First-principles data

Crystal, Symmetry, System, Method, Remark, Result
"amorphous Si3N4 with F and NH surface densities of 4.3 and 4.3 nm⁻², respectively", -, "etch step (*N)3SiF + HF(g) + HF(g) → (*N)2SiF2 + *NH + HF(g) (HF breaking the Si-N back bond, with a second HF as the proton's relay), central Si with r(Si–F) = 1.58 Å and r(Si–N) = 1.73, 1.77, 1.80 Å before reaction, scissile bond 1.80 Å, A_cell = 1.16 nm²", RPBE//r²SCAN+rVV10, "r2SCAN+rVV10 missed its lab check on barriers; a lower path may exist; its edge-sharing tetrahedra may be unusually reactive; one patch of a glass that a learned potential made; one site of one small amorphous model; the surface is metastable, as it has a lower form", activation barrier (from the adsorbed state) 1.74 eV; transition-state energy (relative to the separated reactants) 1.17 eV; reverse barrier (from the adsorbed products) 2.99 eV
gaseous SeOCl, -, name: chlorooxoselenium, binary-encounter-Bethe (BEB) theory on G0W0 levels//ωB97X-D3(BJ), not checked against measurements, total electron-impact ionization cross section at 10 eV 0.0179 Å²; total electron-impact ionization cross section at 12 eV 0.182 Å²; total electron-impact ionization cross section at 15 eV 1.11 Å²; total electron-impact ionization cross section at 20 eV 3.09 Å²; total electron-impact ionization cross section at 30 eV 5.81 Å²; total electron-impact ionization cross section at 50 eV 8.09 Å²
reaction AlH3(N(CH3)3)* → AlH3* + N(CH3)3* on Al-terminated Al3Ta(110) precovered with 15.1 F per nm², -, in-plane cell area 1.4 nm², r²SCAN+rVV10//rev-vdW-DF2, "the same calculation in rev-vdW-DF2 missed its lab check on clean surfaces' barriers; the layer has a lower arrangement that the search missed; the surface itself rearranges; counts from the reactant's rearranged layer; the top may be too high, as its layer is in a higher form than the reactant's; the search may have missed a lower arrangement of the layer; may include a further rebuilding of the surface; only an estimate, as no saddle converged; it binds differently on the clean surface", "energy of the transition state less that on the clean surface, both relative to the gas 0.45 eV"
N replacing O near the interface of an amorphous Al2O3 layer on amorphous In3GaZn2O8, -, "2.4 Å into the amorphous In3GaZn2O8 from interface 1, at a site bonded to 2 Ga + 1 Zn, Fermi level at the VBM of amorphous In3GaZn2O8, against N2 molecules and O2 molecules", r²SCAN, one site in one model; includes a wider rearrangement of the stack; not checked against measurements, formation energy (charge +4) 0.89 eV; formation energy (charge +2) 2.81 eV
alpha-Al2O3, -, "pair made of Si on the Al site and an interstitial H atom (Si_Al–H_i), M_tot = 1 μ_B at q = +1, M_tot = 0 μ_B at q = 0, metastable state at q = 0", DD-r²SCAN + one-dimensional multiphonon theory with HSE06 coupling, "one charge is never the lowest (negative U); other routes probably dominate; such values missed their lab check badly, and real capture can be far faster", direct multiphonon capture cross-section at 300 K (electron capture at charge +1) 6.6e-17 cm²
monoclinic HfO2, -, "pair made of Sr on the Hf site and W on the Hf site (Sr_Hf–W_Hf), charge +1, spin 1/2, about C1 symmetry, nucleus: Hf with 7 O at 2.01 to 2.49 Å, 2.03 Å from the atom with the most spin", HSE06, this charge is never the stable one; the isotropic part lacks core polarization, isotropic ¹⁷⁷Hf hyperfine coupling a -23.3 MHz; axial ¹⁷⁷Hf hyperfine coupling b (A∥ = a + 2b) -0.90 MHz
amorphous Al2O3/amorphous InGaZnO4 heterostructure, -, Al atom (bonded to 4 O at 1.74 to 1.85 Å; 3.2 Å from the defect's centre; 1.0 Å into the amorphous Al2O3 from the interface) at an O vacancy with added H (charge +3; 0.4 Å into the amorphous InGaZnO4 from the interface) in a stack, PBEsol ΔSCF on HSE06 geometries, atoms' shifts narrowly missed their lab check; one small model of the interface; includes a wider rearrangement of the stack; an unsure alignment; atoms move off their sites; the passivant doesn't stay bonded at the defect; the frozen core made Al's shifts 12% off in test molecules, core-level Al 2p binding-energy shift (relative to the same atom without the defect) 1.47 eV; initial-state part of the Al 2p shift (relative to the same atom without the defect) 1.47 eV; final-state (screening) part of the Al 2p shift (relative to the same atom without the defect) 0.00 eV
3-atom Pd cluster on TiN(111) capped by 1 ML O occupying the N sites of the following layer, -, no reaction with the surface, RPBE, the same calculation in r2SCAN+rVV10 missed its lab check; an idealized termination, energy of the heaped or upright form less the flat-lying form -0.17 eV
"MgCp2 adsorbed on fluorinated rutile SnO2(110), with 4.7 terminal F and 4.7 bridging F per nm²", -, "coverage 0.78 per nm², reacted: its Mg on 2 F and 1 O, rearranged, and in the adsorbate 6 Mg-C bonds opened and 1 C-C bond formed", RPBE-D3//r²SCAN+rVV10, "not checked against measurements; electrons probably enter the slab's conduction band, so it's sensitive to the cell and method; depends on the slab's thickness; other products may be lower", reactive adsorption energy from the gas (negative if exothermic) -3.42 eV
Ni on the Al site at the Σ3 (111)[1-10] symmetric tilt grain boundary of CsCl-type RuAl, -, solute coverage 1.62 atoms/nm², PBEsol + Landauer transport, the same calculation in r2SCAN missed its lab check on pure metals' clean boundaries; may not be converged; its magnetic state is unsure, specific resistance added to the clean boundary's 0.26 fΩ m²; specific resistance 1.76 fΩ m²; mean electron reflection probability 70.9 %; Landauer conductance per area 0.4033 ×10¹⁵ S/m²
ordered Hf0.5Zr0.5O2, "Pc, No. 7", "N on the O site (N_O), 2Hf+2Zr-coordinated O site (mean 2.19 Å), net spin polarization 1 μB in the +6 charge state and 0 μB in the +5 charge state", r²SCAN, it has rearranged away from the named sites; one charge is never the lowest (negative U); an unsure charge correction; one charge would lose its carrier to a band; a lower structure may be missing; such values missed their lab check, emission width at 0 K (electron capture at charge +6) 0.51 eV
the gas-phase silylation Ni(tmeda)Cl2 + SiHCl3 → Ni(SiCl3)(tmeda)Cl + HCl, -, tmeda: tetramethylethylenediamine, PW6B95-D3(BJ)//ωB97X-D3(BJ), not checked against measurements; a ground state's spin is unsure, reaction enthalpy at 298 K 86.2 kJ/mol